Simulation summary

Formula; Space group; experiment; Theory; Formation energy per atom [eV/atom]
LiPO3; C222_1; LiPO3 (monoclinic, P2/c): formation enthalpy = -1254.8 kJ/mol (298 K); r²SCAN0; -2.48
LaNiGeN; P4/nmm; -; DFT-r2SCAN; -0.97